Calculated properties

At the r2SCAN on HSE06 geometries level, the (Mg_{Si}–V_{C}) defect complex in 4H-carborundum (4H polytype, charge +1, spin 1/2, on the hexagonal site of Si and the quasi-cubic site of C, about C1 symmetry, nucleus: C with 3 Si at 1.82 to 1.84 Å and 1 Mg at 2.09 Å, 3.39 Å from the atom with the most spin) (remark: in a test radical the isotropic part was over 25% off the all-electron value) shows a ¹³C Fermi contact term a of 13.6 MHz and a dipolar ¹³C hyperfine coupling constant T (A∥ = a_iso + 2T) of 7.09 MHz.